{"compound": "C6H4CuN6O4", "space_group": "C2/m", "method": "r2SCAN+rVV10", "hull distance [meV atom⁻¹]": 557, "E_coh [eV per atom]": 4.75, "mass density [g/cm3]": 1.95}